First-principles data

Formula, Theory, Remark, Computed band-gap energy [eV]
Σ3 (111)[1-10] symmetric tilt grain boundary in diamond-cubic Si, PBEsol, "from thin grains and few k-points, so it can be tenths of an eV off", 0.64